Simulation summary

- NiI2O6 (Pa-3, #205): r2SCAN+U incompressibility 43 GPa